Calculated properties

A sheet of CrCl₃ (in the unit cell of CrBr₃) was studied in PW91, where its magnetic moment equals 0.75 μB/atom. Sr₂TiCrO₆ (space group P4/mmm) ((001) biaxial strain, ε = -2.25%) was studied in TPSS, where its magnetic moment equals 0.20 μB/atom. ZrCrNbN₃ (space group Imm2) (at a pressure of 16 GPa) was studied in DFT-PBE, where its magnetic moment equals 0.36 μB/atom. In the lab, unstrained Fe0.5Ni0.5 (alloy, Fm-3m) shows a saturation moment per atom of 1.56 μB (single crystal, 300 K, disordered, volume magnetization). Within DFT-PBE, NiFe (space group R-3m) (ε = +2% along [11-20], all other strain components zero) is found to have a magnetic moment of 1.57 μB/atom. HfCr₄C₅ (space group R-3m) was studied in DFT (r2SCAN), where its magnetic moment equals 0.70 μB/atom. Experiment gives MnAs (phase not stated) a saturation moment per atom of 1.7 μB (low-temperature saturation value). Within DFT-PBE, zinc-blende MnAs is found to have a magnetic moment of 1.68 μB/atom. SbVSe₄ (space group P-6m2) ((0001) biaxial strain, ε = +1%) was studied in DFT (LDA), where its magnetic moment equals 0.14 μB/atom. A sheet of NiO was studied in LDA (VWN), where its magnetic moment equals 0.49 μB/atom. TaMoCo₆ (space group P4/mmm) was studied in WC (remark: doubtful), where its magnetic moment equals 0.00 μB/atom. Within DFT-PBEsol, Ba₃Ru₂O₇ (space group I4/mmm) (ε = +2% along [001], all other strain components zero) (remark: doubtful) is found to have a magnetic moment of 0.18 μB/atom. Within DFT (r2SCAN), CsCuMnF₅ (space group Imma) is found to have a magnetic moment of 0.50 μB/atom. Within DFT-PBE, RuCoPtNi (space group Pmmm) is found to have a magnetic moment of 0.69 μB/atom. Within DFT-PBE, Fe₂CoNi (space group R-3m) is found to have a magnetic moment of 1.78 μB/atom. Mn₂Fe₂N (space group Cmmm) (-1.5% [001] uniaxial strain) was studied in optB88-vdW, where its magnetic moment equals 1.14 μB/atom. Cr3BTeO9 (space group P63) was studied in DFT (r2SCAN), where its magnetic moment equals 0.64 μB/atom. CrZn3As2Cl2 (space group Cmm2) was studied in DFT (LDA), where its magnetic moment equals 0.49 μB/atom. ZnNi3O4 (space group R-3m) (+1% biaxial strain in the (0001) plane) was studied in PBEsol+U, where its magnetic moment equals 0.00 μB/atom. Within DFT-PBE, NiCdZnO₃ (space group Imm2) is found to have a magnetic moment of 0.34 μB/atom. MnSnSe3 (space group R3) (-1% uniaxial strain along [0001]) was studied in WC, where its magnetic moment equals 0.70 μB/atom. Within DFT (r2SCAN), Cu2CoSiTe4 (space group I-42m) (remark: not the ground state) is found to have a magnetic moment of 0.36 μB/atom. Within DFT (LDA), WVSeTe₃ (space group P3m1) ((0001) plane strained biaxially by +2.4%, remaining dimensions unchanged) is found to have a magnetic moment of 0.13 μB/atom. Within SCAN, Fe₂RuNi (space group P2/m) (in the unit cell of Fe₂CoNi) is found to have a magnetic moment of 1.50 μB/atom. Pb₂SbVO₆ (space group Pmm2) was studied in SCAN, where its magnetic moment equals 0.13 μB/atom. Within DFT-PBE, Co₃Pd₂Ni₃ (space group Pm) is found to have a magnetic moment of 1.02 μB/atom. Within LAK, BiMn₂VO₇ (space group Cm) is found to have a magnetic moment of 0.73 μB/atom. CoMnAs2 (space group Pmn21) (at 16 GPa) was studied in DFT-PBE, where its magnetic moment equals 0.21 μB/atom. AgFeC₂O₆ (space group R-3) (-3% [0001] uniaxial strain) was studied in DFT (r2SCAN) (remark: not the ground state), where its magnetic moment equals 0.50 μB/atom. Fe₁₃Ge₃ (space group Pm-3m) was studied in DFT-PBE, where its magnetic moment equals 1.55 μB/atom. KAuMnS₂ (space group I-4m2) was studied in PW91 (remark: not the ground state), where its magnetic moment equals 1.00 μB/atom. Within DFT-PBE, Li₂VGaO₄ (space group P2/m) (in the unit cell of Li₂VAlO₄) is found to have a magnetic moment of 0.25 μB/atom. FeCo₂Ni (space group C2/m) (-1.5% [010] uniaxial strain) was studied in DFT (LDA), where its magnetic moment equals 1.60 μB/atom. Fe₃Co₂Mn (space group P-3m1) ((10-10) biaxial strain, ε = +2%) was studied in DFT-PBEsol, where its magnetic moment equals 2.16 μB/atom.